{"compound": "zinc-blende SiGe", "system": "Fe_Si, an ordered alloy, charge -2, spin 2, about Td symmetry, nucleus: Ge with 4 Si at 2.39 to 2.40 Å, 6.06 Å from the atom with the most spin, mean of 12 alike", "method": "PBEsol on HSE06 geometries", "remark": "a mean over unlike nuclei or directions", "Voronoi spin population of the atom [electrons]": 0.014}
{"compound": "amorphous SiO2 with 4.1 OH per nm²", "system": "reaction O-H* + O-SiI3* → (O)2SiI2* + HI (later ligand exchange; following O-H* + SiI4 → O-SiI3* + HI; the grafted Si is bonded to one O of the surface), 1.45 nm² cell", "method": "rev-vdW-DF2//r²SCAN+rVV10", "remark": "r2SCAN+rVV10 missed its lab check on barriers; one patch of a glass that a learned potential made", "barrier height [eV]": 1.30, "reverse activation barrier measured from the adsorbed final state [eV]": 1.22}
{"compound": "aluminum- and hydrogen-doped tetragonal HfO₂ (space group P42/nmc) with Al on 3.12% of the cation sites and H on 1.56% of the anion sites", "system": "fully relaxed Hf₃₁AlO₆₃H supercell, one special quasi-random structure", "method": "HSE06 on r²SCAN+rVV10 geometries", "remark": "not checked against measurements; the tetragonal cell is distorted, and is tetragonal only on average", "theoretical bandgap energy (counting any defect levels) [eV]": 5.99}
{"compound": "AlN", "system": "Zr_Al–Y_Al center, minimum-energy configuration at every charge state", "method": "HSE06", "remark": "not checked against measurements", "formation energy relative to the unstrained crystal at -1.5% hydrostatic volume strain, defect charge 0 [meV]": 433, "formation energy relative to the unstrained crystal at +1.5% hydrostatic volume strain, defect charge 0 [meV]": -421, "ΔE_form (-2% biaxial strain, (001) plane, q = 0) [meV]": 1160, "ΔE_form (+2% biaxial strain, (001) plane, q = 0) [meV]": -1167, "change in defect formation energy at -1% strain under uniaxial stress along [100] for charge state 0, most favorable orientation [meV]": 193, "change in defect formation energy at +1% strain under uniaxial stress along [100] for charge state 0, most favorable orientation [meV]": -234}
{"compound": "amorphous In-Ga oxide (In:Ga = 1:2)", "system": "Ga atom (neighbours O at 1.83, 1.91 and 2.02 Å; H at 1.55 Å; nearest metal Ga at 2.92 Å; 1.55 Å from the defect) at an O vacancy holding two H (charge 0; as two H on metals; the missing O was bonded to 3 Ga; nearest metals Ga at 1.9 Å, Ga at 2.3 Å, Ga at 2.7 Å, Ga at 3.0 Å and Ga at 3.3 Å)", "method": "HSE06 on r²SCAN geometries", "remark": "such values missed their lab check; a learned potential made the glass; includes a lasting rearrangement of the glass", "⁷¹Ga QCC (C_Q) [MHz]": -38.8, "ηQ": 0.60}
{"compound": "hydroxylated hexagonal La₂O₃(0001) surface at a coverage of 10.0 OH nm⁻²", "system": "N atom (in C9H24HfN3; bonded to 2 C and Hf; accepting an H bond from O; one of 3 alike) of the adsorbed product of the step O-H* + Hf(NEtMe)4 → O-Hf(NEtMe)3* + HNEtMe, coverage 0.83 × 10¹⁴ cm⁻²", "method": "r²SCAN ΔSCF on r²SCAN+rVV10 geometries", "remark": "not checked against measurements; one of several forms of this termination; the surface is metastable, as it has a lower form; the product may have lower forms; a little less sure, as it converged slowly", "N 1s core-level shift relative to N bonded to 2 C and one Hf in gas-phase Hf(NEtMe)4 [eV]": -1.51, "N 1s BE shift due to core-hole screening, relative to N coordinated by 2 C and Hf in gas-phase TEMAH [eV]": -0.75}
{"compound": "orthorhombic IrSi", "space_group": "Pnma", "system": "solute W atoms, chemical potentials bounded by the elemental phases or spontaneous vacancy formation, competing compounds not considered", "method": "PBEsol on r²SCAN geometries", "remark": "not checked against measurements", "Ir-rich equilibrium activation enthalpy of interstitial diffusion, with its most stable site as the zero of energy [eV]": 3.88, "Si-rich equilibrium activation enthalpy of interstitial diffusion, with its most stable site as the zero of energy [eV]": 4.89}
{"compound": "aqueous conversion of [Fe(C10H12N2O8)]²⁻ (distorted octahedral, quintet, ligand bound by 2 amine N and 4 carboxyl O) to [Fe(C10H12N2O8)(H2O)]²⁻ (octahedral, quintet, ligand bound by 2 amine N and 3 carboxyl O)", "system": "balanced by liquid water; ligand, in any protonation state: ethylenediaminetetraacetate", "method": "r²SCAN-D4/SMD//B3LYP-D4 with no outer waters", "remark": "not checked against measurements", "standard free energy change ΔG° at 25 °C [kJ/mol]": 18.4}